Task: estimate the r2SCAN meta-GGA result for BaMg2Zn2Ge2 (R-3m).
Answer: mean density of states in a window of roughly ±0.4 eV centred on E_F 0.203 states/eV per atom

Task: estimate the r2SCAN+rVV10 result for Sc2CrSbO8 (Cmmm).
Answer: largest on-site spin moment 1.051 μ_B

Task: estimate the r2SCAN meta-GGA result for neutral interstitial sulfur (S_{i}) in Sc2ZrS3 (P63/mmc) (36-atom cell, chemical potentials of the pure elements).
Answer: formation energy 1.68 eV

Task: estimate the HSE06 hybrid DFT result for the (11-20) surface of BaCa2Br6 (P-31m) (3.7 Å thick layer).
Answer: theoretical E_g 5.22 eV

Q: What does DFT (PBEsol) give for the (110) surface of La3Au2As4 (C2/m) (7.9 Å thick layer)?
A: The surface formation energy is 0.89 J m⁻².

Q: What does DFT (PBEsol) give for a nitrogen-for-carbon substitution (N_{C}) in HfZrC (P3m1) (1/9 substitution)?
A: The energy of substitution is -2.03 eV.

Task: estimate the HSE06 hybrid DFT result for La3LuO6 (Cm).
Answer: ΔE_f -3.51 eV per atom

Task: estimate the optB86b-vdW result for a bismuth-for-tungsten substitution (Bi_{W}) (next to 1 S and 5 Se) in TaW3S3Se5 (P1) (1/6 substitution).
Answer: mean density of states in a window of roughly ±0.4 eV centred on E_F 0.457 states/eV per atom

Task: estimate the HISS result for a slab model of the (001) surface of BaNiGe (approximately 8 Å thick, indexed in the unit cell of the ordered structure).
Answer: theoretical E_g 0.00 eV

Q: What does r2SCAN-L give for a mercury-for-zinc substitution (Hg_{Zn}) in CaScZn4 (F-43m) (1/16 substitution)?
A: The mean density of states in a window of roughly ±0.4 eV centred on E_F is 0.546 states/eV per atom.

Task: estimate the DFT (PBEsol) result for YRhZn (P-62m).
Answer: C33 136.7 GPa, C44 52.58 GPa, Voigt-Reuss-Hill Poisson ratio ν_VRH 0.355, speed of sound (longitudinal, polycrystalline) 4.534 km s⁻¹, polycrystalline shear wave velocity 2.149 km s⁻¹ and Debye temperature Θ_D from the average sound velocity 273.3 K

Q: What does BLYP give for the (11-20) surface of ZrCrAlC (P-6m2) (7.7 Å thick layer) (remark: doubtful)?
A: The work function φ is 2.48 eV.

Q: What does r2SCAN meta-GGA give for a neutral N vacancy (next to 4 Y and 2 Zr) in Y5Zr3N8 (R-3m) (32-atom cell)?
A: The average outward displacement of the defect's nearest neighbors is 0.056 angstrom and the largest host-atom relaxation distance is 0.105 angstrom.

Q: What does DFT-LDA give for the (001) surface of SrRu2Ge2 (Fddd) (9.7 Å film)?
A: The mean density of states in a window of roughly ±0.2 eV centred on E_F is 0.570 states/eV per atom.

Task: estimate the r2SCAN meta-GGA result for Al5AsSe4 (Immm).
Answer: ΔE_f -0.45 eV per atom

Task: estimate the HSE06 hybrid DFT result for Cu2In2SiGeSe8 (C2).
Answer: crystal density 5.002 g/cm³, average distance from each atom to its closest neighbor 2.381 angstrom, lattice constant a 8.302 angstrom, lattice constant b 10.48 angstrom, length of lattice vector c 8.312 angstrom and β (conventional cell) 90.00 degrees

Task: estimate the r2SCAN meta-GGA result for a neutral Al-on-Zr antisite in Zr3Ir2RhAl3 (P31m) (27-atom cell).
Answer: average outward displacement of the defect's nearest neighbors -0.079 angstrom and largest host-atom relaxation distance 0.318 angstrom

Task: estimate the DFT (PBEsol) result for the (010) surface of Sr2Ag2ZrS5 (C2/m) (3.9 Å thick layer).
Answer: surface formation energy 0.47 J m⁻²

Q: What does DFT (PBEsol) give for neutral scandium on the indium site (Sc_{In}) in Sc10In3Te3 (P-62m) (calculated in a cell of 32 atoms)?
A: The mean density of states in a window of roughly ±0.4 eV centred on E_F is 0.973 states/eV per atom.

Task: estimate the optPBE-vdW result for MgHg4O5 (I4/m).
Answer: average volume per atom 14.6 Å³ per atom

Task: estimate the DFT (PBEsol) result for the (110) surface of Rb2TeO2F4 (C2/m) (15.6 Å film).
Answer: surface formation energy 0.17 J m⁻²

Q: What does DFT-LDA give for the (110) surface of V3Cr5 (P4/mmm) (4.0 Å film)?
A: The mean density of states in a window of roughly ±0.2 eV centred on E_F is 1.805 states/eV per atom.

Task: estimate the HSE06 hybrid DFT result for the (010) surface of Pt3Sb2 (Ibam) (11.0 Å thick layer).
Answer: work function φ 4.83 eV

Q: What does r2SCAN meta-GGA give for Sr2ZnNSb (P21/m)?
A: The lattice constant a is 7.102 angstrom, the lattice constant b is 4.198 angstrom and the length of lattice vector c is 8.845 angstrom.